Formula  Space group  Case  Functional  Remark  Result  experiment
ScSb<sub>3</sub>Se<sub>4</sub>Te<sub>2</sub>  -  2D slab, ε<sub>yy</sub> = +3%, other strain components zero, y in-plane and ⊥ shortest lattice vector  r2SCAN  -  average nearest-neighbor distance 2.781 Å; thickness between the outermost atoms 6.772 Å; minimum distance from Se to its nearest neighbors 2.680 Å; first-shell Se bond distance (max.) 3.302 Å  -
CaIrGaSn  Cmc21  at 0.5 GPa  r2SCAN+SOC  -  density of states within about 0.2 eV of the Fermi energy 0.441 states/eV per atom  -
tetragonal Al<sub>2</sub>CuNiRu<sub>2</sub>  P4mm, #99  +1% uniaxial deformation along [100]  MACE-MPA-0 (machine-learned potential)  -  average volume per atom 12.9 Å^3/atom  -
trigonal InScSe<sub>2</sub>O<sub>8</sub>  P-3m1, #164  -  PBEsol  -  m<sub>e</sub>* 0.60 m0  -
tetragonal Ga<sub>3</sub>Au<sub>4</sub>La  P4/mmm, #123  -  TM  doubtful: the cell isn't fully relaxed  average volume per atom 19.6 Å^3/atom  -
monoclinic C<sub>4</sub>H<sub>4</sub>S<sub>2</sub>  P2<sub>1</sub>, #4  -  rVV10  doubtful: two programs disagree under rVV10  m<sub>h</sub>* (harmonic average over directions) 3.269 m0  -
tetragonal MgCuZn2O4  I-42m, no. 121  -  PBEsol+U  -  magnetic moment 0.12 μ_B/atom  -
trigonal GaIrSrO<sub>6</sub>  P312, #149  -  PET-OMat-S (machine-learned potential)  -  stiffness matrix element C44 36.12 GPa; Poisson's ratio (Voigt–Reuss–Hill average) 0.314; polycrystalline longitudinal sound velocity 4.836 km/s; polycrystalline shear wave velocity 2.518 km/s; Debye temperature derived from elastic moduli 346.2 K  -
monoclinic Hf<sub>2</sub>Ru<sub>2</sub>C<sub>3</sub>  C2/m, #12  -  SevenNet-l3i5 (machine-learned potential)  -  average volume per atom 12.6 Å^3/atom  -
C4H15B11Br6Pb  P-1  -  r2SCAN+D3(BJ)  -  average volume per atom 13.6 Å^3/atom  -
cubic TaNaO<sub>3</sub>  Pm-3m, #221  -  r2SCAN  -  theoretical E<sub>g</sub> (direct) 3.542 eV  TaNaO3 (orthorhombic perovskite, Pnma): band gap 4.0 eV
trigonal Re<sub>3</sub>S<sub>4</sub>Se<sub>2</sub>  P3m1, #156  -  rev-vdW-DF2  -  formation energy -0.28 eV/atom  -